* CuFeB₂O₆ (space group R3̄): r2SCAN+U net magnetic moment 0.30 μB per atom
* RbAgPSe3 (space group C2/m): r2SCAN+rVV10 density 4.61 g/cm³, energy above competing phases 29 meV/atom, cohesive energy 3.17 eV/atom